First-principles data

| Crystal | Space group | System | experimental value | Functional | Remark | Result |
|---|---|---|---|---|---|---|
| L12 scandium trialuminide | - | - | a = 4.1 Å (Cu3Au type) | r2SCAN | - | length of lattice vector a 4.086 Å |
| TiMoC2 | No. 166 | - | - | r2SCAN | - | average DOS within approximately ±0.4 eV of the Fermi level 0.329 states/eV per atom |
| Si2CGe | No. 156 | (11-20)-oriented surface, 3.4 Å slab | - | r2SCAN | - | E_vac − E_CBM 4.3 eV |
| ordered WSi1.5Ge0.5 | No. 38 | (010)-oriented surface, 4.6 Å slab | - | PBE | doubtful | average DOS within approximately ±0.2 eV of the Fermi level 0.782 states/eV per atom |
| ordered YCI0.5Br0.5 | - | isolated sheet | - | r2SCAN | doubtful: it includes the strain energy of another functional's geometry | formation energy from the elements -1.3 eV/atom |
| SnGeSSe | P21/m | - | - | GLLB-SC | - | average electron effective mass 0.23 m0 |
| TiPtSi2 | No. 26 | (010)-oriented surface, 9.4 Å slab | - | PBE | - | mean NN distance 2.421 Å; separation of the film's two opposite outermost atomic planes 8.823 Å; shortest interatomic distance 2.358 Å |
| MgZnSi2O6 | Cm | - | - | LDA | doubtful | harmonic average of the effective mass of holes over crystal directions 3.284 m0 |
| In2GaAs3 | No. 8 | neutral point defect V(In), calculated in a cell of 30 atoms | - | PBEsol | doubtful | net spin magnetisation per cell 0.235 Bohr magnetons; highest spin moment of any atom 0.040 Bohr magnetons |
| ordered MgTe0.25S0.25Se0.5 | No. 121 | - | - | PBE+D3(BJ) | - | average electron effective mass 0.21 m0 |
| ThSi2-type BaGe2 | I41/amd | (110) surface, 10.0 Å film | - | PBEsol | - | surface formation energy 0.6 J m⁻² |
| InAlO3 | P63/mmc | (10-10) surface, 5.6 Å film | - | PBE0@PBE | - | E_vac − E_CBM 3.8 eV |